Simulation summary

SnZrSe₄ (P3̄m1); r2SCAN; density ρ: 5.33 g/cm³; cohesion energy: 4.17 eV/atom